the sublimation 1/2 Hf2(acac)2(OiPr)6(s) → HfC14H28O5(g) (molecular crystal, space group P-1, 1 formula unit per primitive cell, hypothetical packing copied from the Zr analogue) was studied in PBE0-D4//rev-vdW-DF2 (remark: the same calculation in rev-vdW-DF2 missed its lab check on differences between like compounds), where its electronic sublimation energy (no vibrational corrections) equals 156.3 kJ/mol and its subl. enthalpy (298 K) equals 152.4 kJ/mol.